Computed values

Compound  Space group  Case  Functional  Remark  ΔHf [eV/atom]
orthorhombic Au1 Bi8 Pd1  C222  -  GGA-PBEsol  -  -0.05
orthorhombic ordered PdGe0.5Si0.5  Pmc2_1  -  MACE-MPA-0 (machine-learned potential)  -  -0.49
rhombohedral Br3 Cl3 Cs2 Pb2  R-3m  1/1 SL  GGA-PBEsol  -  -1.48
hexagonal CsCaBr3 (cesium calcium bromide)  P6_3/mmc  -  BLYP  doubtful: it includes the strain energy of another functional's geometry  -2.27